compound	system	theory	remark	result
Ge-substituted InAs (F-43m, 3.12% Ge occupancy on the As site, 5.6×10²⁰ cm⁻³)	periodic array of neutral dopants, at the undoped r2SCAN+rVV10 lattice, no spin-orbit coupling	TASK on r2SCAN geometries	the same calculation in HSE06 missed its lab check	calculated ΔEg on doping (host-like band edges) -0.040 eV
clean silicon(001)-2×1 with its top two layers of germanium	reaction PH3(g) → PH2* + H* (dissociative adsorption) at the two atoms of one dimer (bare Ge and bare Ge), 2.36 nm² cell	transition-state theory on RPBE//r2SCAN+rVV10	r2SCAN+rVV10 missed its lab check on barriers	log k (base 10, s⁻¹) referenced to the adsorbed state, T = 800 °C 8.3
gas-phase ion-pair formation e⁻ + InH2(OMe) → InH2⁺ + OCH3⁻ + e⁻	-	B2GP-PLYP-D3(BJ)//ωB97X-D3(BJ)	not checked against measurements	thermodynamic energy threshold E_thr at 0 K 8.52 eV
atomic P on the stepped Mo(321) surface	1.8 P atoms/nm², most stable site	rev-vdW-DF2	-	perpendicular height of phosphorus measured from the outermost atoms of the clean surface 0.61 angstrom; d_min(P–Mo) 2.48 angstrom; partial charge on P from Bader analysis -0.79 e
1 ML H(fcc)/Ru(0001)	Zr atom (in C11H24N3Zr, which has no bond to the surface; bonded to 3 N and 5 C) of reacted ZrCp(NMe2)3 (turned into C11H24N3Zr (with H from the slab, with no bond to the surface)), coverage 0.99 per nm²	r2SCAN ΔSCF on r2SCAN+rVV10 geometries	its lab check passed, but had no case like this; its calibration, in a metal, may not carry over; other products may be lower; a charge-transfer final state, so the main line may lie higher; less sure for a transition metal in a compound	zirconium 3d5/2 electron binding energy below the Fermi level after calibration against a single experimental peak 181.26 eV
fragmentation of surface-bound SiI into adsorbed I and Si atoms on the Si-terminated (011) facet of PtSi (Miller indices for b < a < c)	-	harmonic transition-state theory on rev-vdW-DF2	this method missed its lab check on barriers	lg(k_fwd/s⁻¹) at 200 °C 11.8; lg(k_fwd/s⁻¹) at 300 °C 11.9; lg(k_fwd/s⁻¹) at 400 °C 12.0; base-10 logarithm of the per-site reverse rate constant in s⁻¹ at 300 °C and unit coverages 9.5
reduced-density amorphous InGaZnO4 (ρ = 4.75 g cm⁻³)	O atom (bonded to 1 In and 2 Ga; 3.31 Å from the defect) at interstitial H (charge +1; as a hydroxyl; nearest metals Ga at 2.6 Å, In at 2.8 Å, Ga at 2.9 Å, Zn at 3.0 Å and Zn at 3.4 Å)	r2SCAN	not checked against measurements; a learned potential made the glass; without the cell's charged background, about 0.2 eV higher per unit of positive charge; with the core hole its sign may differ	initial-state chemical shift of the O 1s binding energy from its mean in the defect-free film 0.57 eV; initial-state contribution to the O 1s binding energy shift, referenced to the same atom with no defect present 0.24 eV
gaseous ReOF5	name: pentafluorooxorhenium	ωB97X-D3(BJ)	-	d(Re–O) 1.665 angstrom; smallest rhenium–fluorine internuclear separation (central atom to ligand) 1.828 angstrom; longest Re–F distance from the central atom to a ligand 1.881 angstrom; smallest angle subtended at rhenium by two bonded fluorine atoms 85 deg; widest angle at rhenium between two Re–F bonds 171 deg; minimum bond angle θ(F–Re–O) 94 deg
Σ5 (430)/(100)[001] asymmetric tilt grain boundary in fcc Rh	-	PBEsol + Landauer transport	the same calculation in r2SCAN missed its lab check	area-specific resistance 0.512 fΩ m²; ⟨R⟩ for electrons impinging from the (430) grain 54.1 %; ⟨R⟩ for electrons impinging from the (100) grain 54.9 %; Landauer conductance per unit area 1.065 ×10¹⁵ S/m²
the Σ3 (552)/(112)[1-10] asymmetric tilt grain boundary in fcc Ir	-	r2SCAN + Landauer transport	this method missed its lab check	area-specific resistance 0.237 fΩ m²; ⟨R⟩ for electrons impinging from the (552) grain 31.7 %; ⟨R⟩ for electrons impinging from the (112) grain 32.3 %; Landauer conductance per unit area 1.352 ×10¹⁵ S/m²
aqueous-phase reaction between H2O and Ge(OH)3(OSiH3) forming SiH3(OH) and Ge(OH)4	undissociated molecules at 1 mol/L in pure water, no explicit solvent	ωB97M-V/C-PCM//B3LYP-D4	checked against only a few measurements	change in Gibbs energy on reaction at 25 °C 1.9 kJ mol⁻¹
clean stepped Si(001)-2×1 with rebonded SB steps	reaction SiH3Cl(g) → SiH2Cl* + H* (dissociative adsorption) at two neighbouring rebonded atoms at a step's foot (bare Si and bare Si), 4.73 nm² cell	RPBE//r2SCAN+rVV10	not checked against measurements; the steps were kept buckled, though a level form with spins is lower in some methods	adsorption energy before reaction (negative if bound) 0.09 eV
interstitial H in a stack of orthorhombic Hf0.5Zr0.5O2 between TiN(111) electrodes with 5.6 more O per nm²	2.2 Å from the electrode's outer plane at interface 2, 6.3×10¹³ per cm²	LAK	one site in one model; not checked against measurements	defect formation energy, EF set by the metal electrode, μ from the total energy of the H2 molecule 0.45 eV
gaseous c-C5HF7	name: 1,3,3,4,4,5,5-heptafluorocyclopentene	ωB97X-D3(BJ)	-	ZPVE 1.701 eV
Ge(100)-(2×1), with one H on each dimer atom	PCl3 adsorbed, 1.28 nm² cell	r2SCAN+rVV10	-	shortest P–H distance between the molecule and the surface (P in the molecule, H in the surface) 2.54 angstrom
gaseous SiH2(OiPr)	name: dihydrido(isopropoxo)silicon	binary-encounter-Bethe (BEB) theory on Hartree-Fock orbitals with an ωB97M-V threshold	not checked against measurements	total ionization cross section at an incident electron energy of 50 eV 12.2 Å²; total ionization cross section at an incident electron energy of 70 eV 13.0 Å²; total ionization cross section at an incident electron energy of 100 eV 12.7 Å²; total ionization cross section at an incident electron energy of 200 eV 10.1 Å²; total ionization cross section at an incident electron energy of 500 eV 5.89 Å²; total ionization cross section at an incident electron energy of 1000 eV 3.57 Å²
bare, unpassivated (110) RuAl	reacted TaCl5 (split into Cl4Ta (on Al and Ru) and Cl (on Al and Ru)), coverage 1.00 per nm²	r2SCAN on r2SCAN+rVV10 geometries	other products may be lower	WF after adsorption 5.09 eV
amorphous SiO2 with 4.1 OH/nm²	reaction O-H* + MoCl5 → O-MoCl4* + HCl at a full inhibitor layer of 2,2,6,6-tetramethyl-3,5-heptanedione (enol) (bound by Hthd + OH* → C11H19O2* + H2O; 1.4 per nm²), 1.45 nm² cell	rev-vdW-DF2//r2SCAN+rVV10	not checked against measurements; one patch of a glass that a learned potential made; the reference layer relaxed to a lower form; the slab has a lower form	apparent activation energy relative to the separated reactants 0.59 eV; surface reaction barrier starting from the adsorbed state 1.17 eV; transition-state energy difference between the inhibited and uninhibited surfaces (inhibited − uninhibited, each at its best site) 0.90 eV; ΔE_rxn (separated reactants → adsorbed products) 0.54 eV; ΔE, separated reactants → separated products 0.61 eV
gas-phase reaction VO(OiPr)3 + NH3 → VO(NH2)(OiPr)2 + iPrOH	-	r2SCAN-D4//PBE0-D3(BJ)	not checked against measurements	ΔH_rxn at 298 K 63.5 kJ mol⁻¹
gaseous LuCl	name: lutetium monochloride	ωB97X-D3(BJ)	-	ZPVE 0.022 eV; vibrational constant ωe 354 cm-1
c-boron nitride	Cl-for-N substitution, charge +1, 1 unpaired electron, no free-carrier scattering	PBEsol (partly with r2SCAN force constants) + T-matrix and Boltzmann transport	the same calculation in r2SCAN missed its lab check on dopants that give free carriers; the defect's scattering is probably a little low; leaves out scattering by the defect's spin or reorientation; rough, as a distortion around the defect is nearly unstable; rough, as it relaxed to another structure than r2SCAN's; that move may be an artifact of one k-point	defect concentration at which κ_latt(300 K) is 10% below its defect-free value 3.3e+18 cm^-3; defect concentration at which κ_latt(300 K) is 50% below its defect-free value 5e+19 cm^-3
the reaction CH3C(O)CHO* → CH3C(O)CO* + H* on Cu(111)	-	rev-vdW-DF2	-	transition-state C–H bond length for the bond being broken 1.81 angstrom; magnitude of the TS imaginary frequency with the slab atoms held fixed 736 cm-1; net Bader charge of the adsorbate at the transition state -0.81 e; ZPE(TS) − ZPE(reactant state) -0.18 eV
a-InGaZnO (In:Ga:Zn = 1:3:2) with one O atom replaced by F	Fermi level at the conduction band minimum, against ½F2 and ½O2	HISS	a learned potential made the glass; not checked against measurements; some of its traps are shallow in r2SCAN, and may ionise in a larger cell	SD of E_form over sites (charge state -1) 0.48 eV
4H-silicon carbide	complex formed by a B-for-Si substitution and a B-for-Si substitution, 4H polytype, charge -1, spin 1/2, on the hexagonal site of Si and the hexagonal site of Si, about C1 symmetry, nucleus: C with 4 Si at 1.88 to 1.89 Å, 2.96 Å from the atom with the most spin	DD-PBE0 on HSE06 geometries	-	isotropic HFCC for ¹³C 13.1 MHz; ¹³C anisotropic hyperfine parameter b (A∥ = a + 2b) 3.96 MHz; net spin within the atom's Voronoi cell 0.036 electrons